Computed values

crystal, symmetry, case, functional, remark, principal ¹⁷O hyperfine value (smallest in size) [MHz], principal ¹⁷O hyperfine value (middle in size) [MHz], principal ¹⁷O hyperfine value (largest in size) [MHz], core-polarization part of the isotropic ¹⁷O hyperfine coupling [MHz]
HfZrO4, "Pc, #7", "tantalum–aluminum defect pair (Ta_Hf–Al_Zr), polar orthorhombic phase, Hf and Zr in alternate (001) planes, charge -1, spin 1/2, about C1 symmetry, nucleus: O with 2 Zr at 2.03 to 2.17 Å and 1 Hf at 2.11 Å, 3.58 Å from the atom with the most spin", HSE06, -, -4.77, -4.84, -7.73, 0.55
alpha-quartz SiO2, "P3_221, #154", "iridium interstitial, charge +2, spin 1/2, about C1 symmetry, nucleus: O with 2 Si at 1.63 to 1.66 Å and 1 Ir at 2.47 Å, 2.47 Å from the atom with the most spin", HSE06, -, -58.0, -58.1, -89.9, 7.52
HfO2, "Pca2_1, #29", "yttrium–silicon defect pair (Y_Hf–Si_Hf), charge 0, spin 1/2, about C1 symmetry, nucleus: O with 1 Si at 1.71 Å and 3 Hf at 2.28 to 2.72 Å, 2.53 Å from the atom with the most spin", HSE06, "a lower, rearranged state exists; the electron may be partly the host's own", -1.03, -1.11, -15.9, 3.89
beta-Ga2O3, "C2/m, #12", "vacancy–titanium defect pair (Va_Ga–Ti_Ga), charge +1, spin 1/2, on the Ga site with 4 O at a mean 1.84 Å and the Ga site with 4 O at a mean 1.84 Å, about C2 symmetry, nucleus: O with 2 Ga at 1.98 to 1.99 Å, with the most spin, mean of 2 alike", HSE06, the ground state is unsure; may be spin-contaminated, 90.4, 93.2, -316, 116
HfSiO4, I41/amd, "Si on Hf's site next to Si on Hf's site, charge +3, spin 3/2, about C1 symmetry, nucleus: O with 1 Si at 1.68 Å and 1 Hf at 2.18 Å, 2.82 Å from the atom with the most spin", HSE06, -, 23.6, 24.2, -101, 35.1
monoclinic ZrO2, "P2_1/c, #14", "nitrogen–gallium defect pair (N_O–Ga_Zr), charge +3, spin 1/2, on the O site with 3 Zr at a mean 2.09 Å, about C1 symmetry, nucleus: O with 1 N at 1.29 Å and 2 Zr at 2.18 to 2.43 Å, 1.29 Å from the atom with the most spin", HSE06, -, 18.2, 20.3, -111, 34.7
rutile TiO2, "P4_2/mnm, #136", "vacancy–magnesium defect pair (Va_O–Mg_Ti), charge -1, spin 1/2, about C1 symmetry, nucleus: O with 3 Ti at 1.88 to 2.04 Å, 2.04 Å from the atom with the most spin, mean of 2 alike", HSE06, -, 0.50, 7.24, 8.02, -0.80
α-quartz GeO2, "P3_121, #152", "hydrogen–fluorine defect pair (H_i–F_O), charge +1, spin 1/2, about C1 symmetry, nucleus: O with 1 H at 0.99 Å and 2 Ge at 1.83 to 1.94 Å, 1.94 Å from the atom with the most spin", HSE06, this charge is never the stable one, -150, -151, -188, 7.13
α-Al2O3, "R-3c, #167", "manganese-for-aluminum substitution, charge 0, spin 2, about C1 symmetry, nucleus: O with 3 Al at 1.83 to 1.95 Å and 1 Mn at 1.97 Å, 1.97 Å from the atom with the most spin", HSE06, -, -8.77, -9.37, -13.2, 1.89
MgO, "Fm-3m, #225", "technetium-for-magnesium substitution, charge +3, spin 1, about D4h symmetry, nucleus: O with 6 Mg at 2.04 to 2.14 Å, 4.67 Å from the atom with the most spin, mean of 8 alike", HSE06, -, 0.00, 0.01, -0.57, 0.08
tetragonal SrTiO3, I4/mcm, "Hg on Ti's site, charge -1, spin 1/2, about C1 symmetry, nucleus: O with 1 Ti at 1.91 Å, 1 Hg at 2.09 Å and 4 Sr at 2.56 to 3.04 Å, 2.09 Å from the atom with the most spin, mean of 2 alike", HSE06, this charge is never the stable one; some of the distortion may be the host's own, -25.7, -25.8, -112, 24.6
hexagonal La2O3, "P-3m1, #164", "silicon–germanium defect pair (Si_La–Ge_La), charge +1, spin 1/2, about C1 symmetry, nucleus: O with 5 La at 2.42 to 2.81 Å, 3.3 Å from the atom with the most spin, mean of 2 alike", HSE06, this charge is never the stable one, -6.76, -6.81, -18.7, 3.26
bixbyite In2O3, Ia-3, "Zn on In's site next to Zr on In's site, charge +1, spin 1/2, on the In site with 6 O at a mean 2.19 Å and the In site with 6 O at a mean 2.19 Å, about C1 symmetry, nucleus: O with 3 In at 2.17 to 2.27 Å, with the most spin", HSE06, -, 75.5, 76.1, -294, 107
B4 ZnO, -, "sulfur–nitrogen defect pair (S_O–N_O), charge +2, spin 1/2, about C1 symmetry, nucleus: O with 4 Zn at 1.95 to 2.00 Å, 3.85 Å from the atom with the most spin", HSE06, -, -7.42, -7.48, -27.0, 5.48
rutile SnO2, P42/mnm, "Cd on Sn's site, charge 0, spin 1, about D2h symmetry, nucleus: O with 2 Sn at 2.04 to 2.05 Å and 1 Cd at 2.15 Å, with the most spin, mean of 4 alike", HSE06, -, 1.16, 1.82, -64.5, 18.7